First-principles data

formula; space group; theory; VBM offset between the two spin channels [eV]; opposite-spin conduction band edge above the CBM [eV]
InNiTlF6; #149; r2SCAN+U; 0.17; 0.06